| compound | space group | system | functional | result |
|---|---|---|---|---|
| TaSe2 | C2/m | sheet, 1 layer | PBE+D3(BJ) | average nearest-neighbor distance ⟨dNN⟩ 2.566 Å; thickness t measured between outermost atomic centres 3.460 Å; unit cell dimension a 3.448 Å; lattice constant b 18.02 Å |
| InSc2 | - | film with its surfaces parallel to the (10-10) planes, about 9 Å thick, with lanthanum in place of the outermost scandium | DFT-PBEsol | average nearest-neighbor distance ⟨dNN⟩ 2.966 Å; thickness t measured between outermost atomic centres 8.110 Å; separation between a replacement atom and the closest atom in the rest of the thin film 3.153 Å |
| zinc-blende InSb(110) slab | - | thickness t = 4.7 Å | DFT-PBE | average nearest-neighbor distance ⟨dNN⟩ 2.825 Å; film thickness measured between the outermost atomic centers 2.989 Å; minimum distance between any two atoms 2.825 Å |
| PtPdGeSi | Pmc21 | (010) surface, 18.5 Å film | DFT-PBE | average nearest-neighbor distance ⟨dNN⟩ 2.440 Å; film thickness measured between the outermost atomic centers 17.13 Å; minimum distance between any two atoms 2.339 Å |